Relaxed structures from a DFT study of CoCp(CO)2 adsorbed on hydroxylated wurtzite ZnO(10-10), with 3.0 terminal OH, 3.0 bridging OH and 3.0 H2O per nm²

They can include metastable forms and reference structures, such as a clean host or a free molecule. Learned potentials proposed many of the starting structures, and made any amorphous part.

A slab (C7CoH37O82Zn64), relaxed in r2SCAN+rVV10 with the first 88 atoms held:
191
Lattice="12.9027 0 0 0 10.3924 0 0 0 35" pbc="T T F"
H 1.854 4.167 5.003
H 8.318 4.17 5.008
H 1.847 9.373 5
H 8.319 9.37 5.009
H 6.069 4.037 5.57
H 12.515 4.037 5.569
H 6.075 9.238 5.571
H 12.517 9.236 5.568
O 1.286 4.003 5.761
O 5.088 4.026 5.765
O 7.744 4.007 5.762
O 11.533 4.026 5.764
O 1.282 9.206 5.76
O 5.092 9.226 5.764
O 7.747 9.205 5.763
O 11.533 9.224 5.76
H 4.942 3.122 6.176
H 11.389 3.121 6.174
H 4.946 8.321 6.171
H 11.388 8.32 6.169
H 1.544 2.453 6.562
H 7.999 2.456 6.565
H 1.546 7.647 6.561
H 8.002 7.651 6.565
O 4.84 1.925 7.349
O 11.291 1.925 7.347
Zn 1.596 5.087 7.326
Zn 8.048 5.091 7.327
O 4.841 7.121 7.347
O 11.292 7.121 7.347
Zn 1.595 10.286 7.326
Zn 8.048 10.287 7.33
Zn 4.858 0.016 7.388
Zn 11.307 0.016 7.384
O 1.598 1.899 7.387
O 8.049 1.902 7.389
Zn 4.857 5.213 7.388
Zn 11.308 5.212 7.388
O 1.599 7.095 7.386
O 8.051 7.097 7.39
Zn 3.285 2.573 8.286
Zn 6.37 2.577 8.334
Zn 9.738 2.574 8.288
Zn 12.822 2.575 8.333
O 3.223 4.545 8.29
O 9.675 4.546 8.292
Zn 3.287 7.769 8.285
Zn 6.372 7.772 8.333
Zn 9.739 7.77 8.288
Zn 12.823 7.772 8.332
O 3.223 9.742 8.289
O 9.676 9.742 8.292
O 0.008 4.541 8.365
O 6.46 4.542 8.366
O 0.007 9.737 8.365
O 6.46 9.737 8.367
O 3.217 1.942 10.145
O 9.669 1.943 10.146
O 3.217 7.139 10.144
O 9.669 7.139 10.147
O 0 1.941 10.18
O 6.451 1.942 10.181
Zn 0.002 5.164 10.217
Zn 3.221 5.161 10.169
Zn 6.453 5.164 10.218
Zn 9.673 5.161 10.171
O 0 7.138 10.18
O 6.451 7.138 10.181
Zn 0.001 10.359 10.217
Zn 3.221 10.357 10.169
Zn 6.452 10.36 10.218
Zn 9.673 10.357 10.171
Zn 1.617 2.58 11.08
Zn 4.825 2.575 11.082
Zn 8.068 2.58 11.08
Zn 11.278 2.576 11.082
O 1.624 4.546 11.136
O 4.824 4.545 11.131
O 8.075 4.546 11.136
O 11.277 4.545 11.132
Zn 1.617 7.777 11.079
Zn 4.826 7.771 11.081
Zn 8.068 7.777 11.08
Zn 11.279 7.772 11.082
O 1.623 9.742 11.136
O 4.824 9.74 11.131
O 8.075 9.743 11.136
O 11.276 9.74 11.132
O 1.603 1.964 12.952
O 4.846 1.96 12.959
O 8.045 1.963 12.953
O 11.291 1.958 12.954
Zn 1.611 5.191 12.988
Zn 4.845 5.183 12.985
Zn 8.055 5.188 12.992
Zn 11.286 5.183 12.983
O 1.6 7.159 12.95
O 4.846 7.156 12.957
O 8.046 7.157 12.952
O 11.29 7.155 12.954
Zn 1.61 10.388 12.987
Zn 4.846 10.38 12.984
Zn 8.057 10.386 12.991
Zn 11.287 10.379 12.984
Zn 3.222 2.585 13.877
Zn 6.45 2.58 13.927
Zn 9.665 2.582 13.876
Zn 12.898 2.579 13.905
O 0.002 4.556 13.917
O 3.224 4.557 13.903
O 6.451 4.559 13.94
O 9.669 4.554 13.903
Zn 3.219 7.78 13.871
Zn 6.451 7.775 13.924
Zn 9.665 7.778 13.877
Zn 12.897 7.777 13.905
O 0.003 9.753 13.918
O 3.223 9.753 13.901
O 6.453 9.754 13.935
O 9.67 9.75 13.903
Zn 3.303 0.001 15.742
O 3.217 1.967 15.729
O 9.661 1.956 15.72
Zn 3.304 5.191 15.747
O 3.21 7.156 15.721
O 9.658 7.151 15.722
O 6.448 1.968 15.808
O 12.896 1.962 15.78
Zn 6.383 5.184 15.804
Zn 9.745 5.187 15.752
Zn 12.827 5.185 15.772
O 6.448 7.158 15.803
O 12.893 7.156 15.779
Zn 6.391 10.386 15.795
Zn 9.748 10.384 15.752
Zn 12.83 10.383 15.775
Zn 1.614 2.508 16.741
Zn 4.821 2.637 16.72
Zn 11.265 2.627 16.696
O 1.616 4.518 16.684
O 8.069 4.509 16.703
O 11.285 4.536 16.725
Zn 1.613 7.707 16.736
Zn 4.816 7.834 16.692
Zn 11.263 7.822 16.694
O 1.619 9.713 16.681
O 4.83 9.742 16.733
O 8.071 9.705 16.697
O 11.287 9.73 16.724
Zn 8.08 2.505 16.779
O 4.825 4.546 16.753
Zn 8.075 7.702 16.777
H 1.645 5.09 17.498
H 8.133 5.074 17.523
H 1.659 10.262 17.507
H 8.135 10.268 17.518
H 4.714 0.526 17.899
H 11.21 0.54 17.907
H 11.2 5.735 17.905
H 4.712 5.754 17.938
O 1.901 1.437 18.323
O 4.554 1.425 18.323
O 8.43 1.393 18.307
O 11.059 1.442 18.316
O 1.88 6.629 18.319
O 8.418 6.602 18.317
O 11.055 6.637 18.317
O 4.544 6.665 18.323
H 3.566 1.437 18.484
H 10.067 1.444 18.493
H 10.067 6.645 18.504
H 3.56 6.673 18.493
H 1.239 6.764 19.022
H 1.302 1.606 19.055
H 7.924 1.567 19.107
H 7.884 6.75 19.104
H 2.906 4.019 19.199
C 3.075 4.034 20.264
H 3.394 1.886 20.766
O 7.024 2.232 20.816
H 3.07 6.207 20.756
O 6.759 6.372 20.866
C 6.187 3.015 20.953
C 6.027 5.49 20.985
C 3.33 2.911 21.096
C 3.161 5.185 21.09
Co 4.95 4.173 21.171
C 3.403 4.767 22.446
C 3.505 3.366 22.45
H 3.716 2.74 23.302
H 3.519 5.421 23.295

A slab (C7CoH37O82Zn64), relaxed in r2SCAN+rVV10 with the first 88 atoms held:
191
Lattice="12.9027 0 0 0 10.3924 0 0 0 35" pbc="T T F"
H 1.854 4.167 5.003
H 8.318 4.17 5.008
H 1.847 9.373 5
H 8.319 9.37 5.009
H 6.069 4.037 5.57
H 12.515 4.037 5.569
H 6.075 9.238 5.571
H 12.517 9.236 5.568
O 1.286 4.003 5.761
O 5.088 4.026 5.765
O 7.744 4.007 5.762
O 11.533 4.026 5.764
O 1.282 9.206 5.76
O 5.092 9.226 5.764
O 7.747 9.205 5.763
O 11.533 9.224 5.76
H 4.942 3.122 6.176
H 11.389 3.121 6.174
H 4.946 8.321 6.171
H 11.388 8.32 6.169
H 1.544 2.453 6.562
H 7.999 2.456 6.565
H 1.546 7.647 6.561
H 8.002 7.651 6.565
O 4.84 1.925 7.349
O 11.291 1.925 7.347
Zn 1.596 5.087 7.326
Zn 8.048 5.091 7.327
O 4.841 7.121 7.347
O 11.292 7.121 7.347
Zn 1.595 10.286 7.326
Zn 8.048 10.287 7.33
Zn 4.858 0.016 7.388
Zn 11.307 0.016 7.384
O 1.598 1.899 7.387
O 8.049 1.902 7.389
Zn 4.857 5.213 7.388
Zn 11.308 5.212 7.388
O 1.599 7.095 7.386
O 8.051 7.097 7.39
Zn 3.285 2.573 8.286
Zn 6.37 2.577 8.334
Zn 9.738 2.574 8.288
Zn 12.822 2.575 8.333
O 3.223 4.545 8.29
O 9.675 4.546 8.292
Zn 3.287 7.769 8.285
Zn 6.372 7.772 8.333
Zn 9.739 7.77 8.288
Zn 12.823 7.772 8.332
O 3.223 9.742 8.289
O 9.676 9.742 8.292
O 0.008 4.541 8.365
O 6.46 4.542 8.366
O 0.007 9.737 8.365
O 6.46 9.737 8.367
O 3.217 1.942 10.145
O 9.669 1.943 10.146
O 3.217 7.139 10.144
O 9.669 7.139 10.147
O 0 1.941 10.18
O 6.451 1.942 10.181
Zn 0.002 5.164 10.217
Zn 3.221 5.161 10.169
Zn 6.453 5.164 10.218
Zn 9.673 5.161 10.171
O 0 7.138 10.18
O 6.451 7.138 10.181
Zn 0.001 10.359 10.217
Zn 3.221 10.357 10.169
Zn 6.452 10.36 10.218
Zn 9.673 10.357 10.171
Zn 1.617 2.58 11.08
Zn 4.825 2.575 11.082
Zn 8.068 2.58 11.08
Zn 11.278 2.576 11.082
O 1.624 4.546 11.136
O 4.824 4.545 11.131
O 8.075 4.546 11.136
O 11.277 4.545 11.132
Zn 1.617 7.777 11.079
Zn 4.826 7.771 11.081
Zn 8.068 7.777 11.08
Zn 11.279 7.772 11.082
O 1.623 9.742 11.136
O 4.824 9.74 11.131
O 8.075 9.743 11.136
O 11.276 9.74 11.132
O 1.599 1.963 12.952
O 4.843 1.961 12.958
O 8.046 1.963 12.954
O 11.292 1.959 12.955
Zn 1.608 5.189 12.989
Zn 4.842 5.182 12.985
Zn 8.058 5.189 12.99
Zn 11.291 5.183 12.985
O 1.597 7.158 12.951
O 4.843 7.155 12.956
O 8.047 7.158 12.952
O 11.293 7.155 12.956
Zn 1.608 10.387 12.988
Zn 4.841 10.381 12.982
Zn 8.059 10.387 12.989
Zn 11.293 10.38 12.983
Zn 3.217 2.584 13.877
Zn 6.449 2.58 13.923
Zn 9.667 2.583 13.877
Zn 12.899 2.58 13.912
O 0.002 4.558 13.927
O 3.221 4.556 13.904
O 6.453 4.558 13.931
O 9.672 4.556 13.903
Zn 3.217 7.778 13.873
Zn 6.449 7.776 13.916
Zn 9.667 7.778 13.876
Zn 12.9 7.775 13.914
O 0.003 9.752 13.925
O 3.222 9.751 13.901
O 6.452 9.754 13.927
O 9.674 9.751 13.899
O 3.209 1.958 15.724
O 9.661 1.962 15.723
O 3.207 7.156 15.722
O 9.658 7.15 15.722
Zn 3.298 10.386 15.744
Zn 9.755 10.39 15.743
O 6.443 1.966 15.803
O 12.895 1.962 15.787
Zn 3.3 5.191 15.75
Zn 6.385 5.186 15.792
Zn 9.748 5.185 15.751
Zn 12.833 5.185 15.786
O 6.446 7.161 15.794
O 12.896 7.158 15.791
Zn 6.388 10.386 15.784
Zn 12.833 10.382 15.783
Zn 4.811 2.639 16.709
Zn 11.266 2.631 16.702
O 1.618 4.513 16.692
O 4.831 4.545 16.737
O 8.069 4.509 16.698
O 11.284 4.541 16.734
Zn 4.811 7.82 16.696
Zn 11.262 7.823 16.695
O 1.619 9.71 16.689
O 4.833 9.734 16.734
O 8.073 9.71 16.683
O 11.284 9.732 16.729
Zn 1.616 2.507 16.754
Zn 8.072 2.506 16.776
Zn 1.616 7.704 16.758
Zn 8.073 7.706 16.761
H 1.669 5.066 17.517
H 8.12 5.067 17.521
H 1.658 10.267 17.513
H 8.157 10.304 17.488
H 4.673 0.537 17.875
H 11.208 0.542 17.907
H 4.731 5.745 17.931
H 11.182 5.738 17.915
O 1.896 1.42 18.324
O 4.535 1.433 18.307
O 8.427 1.376 18.289
O 11.061 1.442 18.322
O 1.926 6.628 18.327
O 8.377 6.616 18.321
O 11.028 6.642 18.322
O 4.578 6.652 18.329
H 10.073 1.445 18.504
H 3.55 1.459 18.499
H 10.044 6.645 18.511
H 3.596 6.659 18.522
H 6.29 9.573 18.73
H 7.867 1.424 19.079
H 1.319 1.597 19.072
H 1.344 6.777 19.076
H 7.799 6.787 19.071
C 6.483 9.397 19.778
H 8.686 9.096 19.895
C 7.726 9.142 20.388
H 4.448 9.643 20.667
C 5.496 9.434 20.816
O 5.252 2.817 21.037
C 5.907 1.875 21.086
Co 6.91 0.483 21.201
C 8.265 1.41 21.702
C 7.503 8.988 21.805
O 9.173 2.031 22.038
C 6.122 9.136 22.062
H 8.271 8.802 22.54
H 5.639 9.075 23.023
